DFT results

1. hafnium titanate (HfTiO4) in P2_1/m, (0 1 0) slab, t_film = 7.3 Å: LDA+U (remark: doubtful: it includes the strain energy of another functional's geometry) surface energy 0.97 J/m²
2. Ta3CN2 in Cm, (010) surface, 4.4 Å film: DFT (r2SCAN) surface energy 3.28 J/m²
3. MnFe2Ni3 in P2/m, (0 0 1) slab, t_film = 12.2 Å: DFT (LDA) (remark: doubtful: it includes the strain energy of another functional's geometry) surface energy 3.17 J/m²
4. Li3Ga2AlO6 in C2/m, (1 0 0) slab, t_film = 4.3 Å: DFT (LDA) surface energy 1.84 J/m²
5. NiCoO2 in R-3m, (11-20) slab, t_film = 4.2 Å: DFT (r2SCAN) (remark: doubtful: it includes the strain energy of another functional's geometry) surface energy 1.78 J/m²
6. CaSrF4 in R-3m, (11-20) slab, t_film = 7.9 Å: PBE+D3(BJ) surface energy 0.82 J/m²
7. L12 Pd3Fe, (1 1 1) slab, t_film = 9.0 Å: MACE-MPA-0 (machine-learned potential) surface energy 1.41 J/m²
8. SnPb3Se2Te2 in C2/m, (1 0 0) slab, t_film = 7.2 Å: DFT (PBEsol) surface energy 0.44 J/m²
9. GeSi2C2Sn in Cm, (010) surface, 3.4 Å film: vdW-DF-C09 (remark: doubtful: it includes the strain energy of another functional's geometry) surface energy 1.20 J/m²
10. GaAlNP in P3m1, (11-20) slab, t_film = 7.0 Å: PBE+D4 (remark: doubtful: it includes the strain energy of another functional's geometry) surface energy 0.73 J/m²
11. Zn2C in P4_2/mnm, (0 0 1) slab, t_film = 6.6 Å: DFT (PBEsol) surface energy 1.39 J/m²
12. Ge3SSeTe in Cm, (0 1 0) slab, t_film = 4.0 Å: DFT (PBE) surface energy 0.15 J/m²
13. pilsenite (Bi4Te3), (11-20) slab, t_film = 6.7 Å: DFT (PBE) surface energy 0.37 J/m²
14. Al2CO in R3m, (11-20) surface, 4.8 Å film: DFT (PBE) (remark: doubtful: it includes the strain energy of another functional's geometry) surface energy 1.47 J/m²
15. TaW in Cmmm, (1 0 0) slab, t_film = 9.6 Å: MACE-MPA-0 (machine-learned potential) surface energy 3.26 J/m²
16. MnSiSb2 in P3m1, (11-20) surface, 4.0 Å film: MACE-MPA-0 (machine-learned potential) surface energy 0.34 J/m²
17. Ti3AgS3 in P6_3/mmc, (0001) slab, t_film = 11.2 Å: DFT (PBEsol) (remark: doubtful: it includes the strain energy of another functional's geometry) surface energy 0.90 J/m²
18. Ag2ClBr in R-3m, (11-20) slab, t_film = 5.9 Å: DFT (PBEsol) surface energy 0.40 J/m²
19. fcc copper, (1 1 0) slab, t_film = 7.6 Å: PBEsol+D3(BJ) (remark: doubtful: it includes the strain energy of another functional's geometry) surface energy 2.88 J/m² [experimental value: Cu (Fm-3m): mean surface energy = 1.725 J/m² (crystal-vapour)]
20. polar orthorhombic zirconium(IV) oxide, (1 0 0) slab, t_film = 5.3 Å: rigid-ion Morse (force field) surface energy 2.42 J/m² [experimental value: ZrO2 (monoclinic, P21/c): mean surface energy = 1.9 J/m² (surface enthalpy, derived from experimental data)]
21. Ga3Al2AsSb4 in Cm, (0 1 0) slab, t_film = 4.3 Å: DFT (PBEsol) surface energy 0.51 J/m²
22. CoNiB2 in Amm2, (0 1 0) slab, t_film = 5.8 Å: DFT (PBE) surface energy 2.74 J/m²
23. SrAuSi3 in I4mm, (1 0 0) slab, t_film = 6.6 Å: MACE-MPA-0 (machine-learned potential) surface energy 0.67 J/m²
24. Hf2ZrC3 in Immm, (0 1 0) slab, t_film = 4.6 Å: PET-MAD-S 1.6 (machine-learned potential) surface energy 1.87 J/m²
25. Ga2InPAs2 in I-4m2, (1 0 0) slab, t_film = 6.1 Å: DFT (PBE) (remark: doubtful: it includes the strain energy of another functional's geometry) surface energy 0.58 J/m²
26. alpha′-Ag3In in Pm-3m, (111) surface, 4.8 Å film: DFT (PBEsol) surface energy 0.77 J/m²
27. rutile titanium(IV) oxide, (1 0 1) slab, t_film = 9.9 Å: DFT (PBEsol) surface energy 1.11 J/m² [experimental value: TiO2 (rutile, P42/mnm): mean surface energy = 2.2 J/m² (anhydrous surface)]
28. Al5AsSb4 in R3m, (11-20) slab, t_film = 8.6 Å: DFT (PBE) (remark: doubtful: it includes the strain energy of another functional's geometry) surface energy 0.53 J/m²
29. Al3Sb2P in I-4m2, (100) surface, 6.4 Å film: DFT (PBE) surface energy 0.63 J/m²
30. RhPtAl2 in P4/mmm, (1 1 0) slab, t_film = 6.6 Å: DFT (r2SCAN) (remark: doubtful: it includes the strain energy of another functional's geometry) surface energy 1.37 J/m²
31. TaAl in P-6m2, (11-20) slab, t_film = 8.8 Å: WC (remark: doubtful: it includes the strain energy of another functional's geometry) surface energy 2.29 J/m²
32. ullmannite-type NiSbSe, (0 0 1) slab, t_film = 9.0 Å: WC (remark: doubtful: it includes the strain energy of another functional's geometry) surface energy 0.70 J/m²